Computed values

At the r2SCAN+rVV10 level, Sn2TeSe2 (Immm) shows a resistivity times mean free path along worst axis of 32.6 ×10⁻¹⁶ Ω m².

At the r2SCAN level, rhombohedral Fe6Ge5Li (R-3m) shows a resistivity times mean free path along worst axis of 41.6 ×10⁻¹⁶ Ω m² and a spin polarisation of current of -18 %.

According to r2SCAN, orthorhombic GaMg14Ni (Amm2) has a resistivity times mean free path along worst axis of 16.6 ×10⁻¹⁶ Ω m².

According to r2SCAN, orthorhombic Ge2Pr3Ru2 (Pbcm) has a resistivity times mean free path along worst axis of 84.5 ×10⁻¹⁶ Ω m².

At the r2SCAN level, orthorhombic GaLa2Pd2 (Immm) shows a resistivity times mean free path along worst axis of 16.9 ×10⁻¹⁶ Ω m².

At the r2SCAN+rVV10 level, NbSeS (P-6m2) shows a resistivity times mean free path along worst axis of 66.7 ×10⁻¹⁶ Ω m² and a spin polarisation of current of 35 %.

At the r2SCAN+rVV10 level, orthorhombic GeSnSr2Te5 (Cmc21) shows a resistivity times mean free path along worst axis of 326 ×10⁻¹⁶ Ω m².

According to r2SCAN, monoclinic Au2Ga5Mg4 (P2/m) has a resistivity times mean free path along worst axis of 16.1 ×10⁻¹⁶ Ω m².